crystal	symmetry	system	theory	remark	result
Al$_{6}$WO$_{12}$	R-3, No. 148	temperature: 300	r²SCAN	-	lattice thermal conductivity in its best direction at 300 K by the Boltzmann equation in r2SCAN 7.34 W/(m K); mean lattice thermal conductivity with one isotope of each element at 300 K by the Boltzmann equation in r2SCAN 6.57 W/(m K); share of the heat-carrying phonons' scattering that is by four-phonon collisions at 300 K by the Boltzmann equation in r2SCAN 3.3 %; free path beyond which half of the heat is carried at 300 K by the Boltzmann equation in r2SCAN 27.8 nm; lattice thermal conductivity along a at 300 K by the Boltzmann equation in r2SCAN 6.17 W/(m K); lattice thermal conductivity along b at 300 K by the Boltzmann equation in r2SCAN 6.17 W/(m K)
ordered Ge$_{0.2}$Si$_{0.8}$C	I-4, No. 82	temperature: 300	r²SCAN	-	lattice thermal conductivity in its best direction at 300 K by the Boltzmann equation in r2SCAN 166.27 W/(m K); mean lattice thermal conductivity with one isotope of each element at 300 K by the Boltzmann equation in r2SCAN 195.86 W/(m K); share of the heat-carrying phonons' scattering that is by four-phonon collisions at 300 K by the Boltzmann equation in r2SCAN 0.9 %; free path beyond which half of the heat is carried at 300 K by the Boltzmann equation in r2SCAN 718.3 nm; lattice thermal conductivity along a at 300 K by the Boltzmann equation in r2SCAN 166.27 W/(m K); lattice thermal conductivity along b at 300 K by the Boltzmann equation in r2SCAN 166.27 W/(m K)
Sm2O2(O2)	C2/m	temperature: 300	r²SCAN	-	lattice thermal conductivity in its best direction at 300 K by the Boltzmann equation in r2SCAN 12.97 W/(m K); mean lattice thermal conductivity with one isotope of each element at 300 K by the Boltzmann equation in r2SCAN 12.05 W/(m K); share of the heat-carrying phonons' scattering that is by four-phonon collisions at 300 K by the Boltzmann equation in r2SCAN 4.7 %; free path beyond which half of the heat is carried at 300 K by the Boltzmann equation in r2SCAN 41.2 nm; lattice thermal conductivity along a at 300 K by the Boltzmann equation in r2SCAN 12.43 W/(m K); lattice thermal conductivity along b at 300 K by the Boltzmann equation in r2SCAN 12.97 W/(m K)
GaGe$_{2}$Si$_{4}$As	R3m, No. 160	-	r²SCAN	-	lattice thermal conductivity in its best direction at 300 K by the Boltzmann equation in r2SCAN 49.78 W/(m K)
Be6SiO8	Pmn21	temperature: 300	r²SCAN	-	lattice thermal conductivity in its best direction at 300 K by the Boltzmann equation in r2SCAN 120.11 W/(m K); mean lattice thermal conductivity with one isotope of each element at 300 K by the Boltzmann equation in r2SCAN 89.93 W/(m K); share of the heat-carrying phonons' scattering that is by four-phonon collisions at 300 K by the Boltzmann equation in r2SCAN 2.0 %; free path beyond which half of the heat is carried at 300 K by the Boltzmann equation in r2SCAN 155.5 nm; lattice thermal conductivity along a at 300 K by the Boltzmann equation in r2SCAN 79.41 W/(m K); lattice thermal conductivity along b at 300 K by the Boltzmann equation in r2SCAN 66.10 W/(m K)
KBaHfTaO$_{6}$	F-43m, No. 216	temperature: 300, grain: 20	r²SCAN	-	lattice thermal conductivity in its best direction at 300 K by the Boltzmann equation in r2SCAN 9.48 W/(m K); mean lattice thermal conductivity with one isotope of each element at 300 K by the Boltzmann equation in r2SCAN 9.55 W/(m K); share of the heat-carrying phonons' scattering that is by four-phonon collisions at 300 K by the Boltzmann equation in r2SCAN 8.7 %; free path beyond which half of the heat is carried at 300 K by the Boltzmann equation in r2SCAN 17.3 nm; lattice thermal conductivity along a at 300 K by the Boltzmann equation in r2SCAN 9.48 W/(m K); lattice thermal conductivity along b at 300 K by the Boltzmann equation in r2SCAN 9.48 W/(m K)
ZnBe$_{2}$O$_{3}$	I-4m2, No. 119	temperature: 300	r²SCAN	-	lattice thermal conductivity in its best direction at 300 K by the Boltzmann equation in r2SCAN 56.28 W/(m K); mean lattice thermal conductivity with one isotope of each element at 300 K by the Boltzmann equation in r2SCAN 50.04 W/(m K); share of the heat-carrying phonons' scattering that is by four-phonon collisions at 300 K by the Boltzmann equation in r2SCAN 4.4 %; free path beyond which half of the heat is carried at 300 K by the Boltzmann equation in r2SCAN 64.5 nm; lattice thermal conductivity along a at 300 K by the Boltzmann equation in r2SCAN 56.28 W/(m K); lattice thermal conductivity along b at 300 K by the Boltzmann equation in r2SCAN 56.28 W/(m K)
Eu2Ta4WMoS12	Amm2	temperature: 300	r²SCAN	without scattering by spins	lattice thermal conductivity in its best direction at 300 K by the Boltzmann equation in r2SCAN 11.87 W/(m K); mean lattice thermal conductivity with one isotope of each element at 300 K by the Boltzmann equation in r2SCAN 8.65 W/(m K); lattice thermal conductivity along a at 300 K by the Boltzmann equation in r2SCAN 2.34 W/(m K); lattice thermal conductivity along b at 300 K by the Boltzmann equation in r2SCAN 11.19 W/(m K); lattice thermal conductivity along c at 300 K by the Boltzmann equation in r2SCAN 11.87 W/(m K)